According to DFT-HSE06, NiAsO3 [No. 1] has a formation enthalpy of -1.34 eV atom⁻¹.